Task: estimate the r²SCAN+rVV10 with HSE06 band edges result for monoclinic Na₃SiSe₄ in P2₁/c.
Answer: p-type doping limit above the VBM 0.72 eV

Task: estimate the r²SCAN+rVV10 with HSE06 band edges result for rhombohedral intermetallic LaMg₃Bi₃ in R-3.
Answer: p-type doping limit above the VBM 0.19 eV and n-type Fermi-level limit below the conduction band edge -0.06 eV

Task: estimate the r²SCAN+rVV10 with HSE06 band edges result for InSbSe in Cm.
Answer: p-type doping limit above the VBM 0.19 eV and n-type Fermi-level limit below the conduction band edge -0.21 eV

Task: estimate the r²SCAN with HSE06 band edges result for orthorhombic Sr₃WN₄ (strontium tungsten nitride) in Pmn2₁.
Answer: p-type doping limit above the VBM 0.38 eV and n-type Fermi-level limit below the conduction band edge -0.40 eV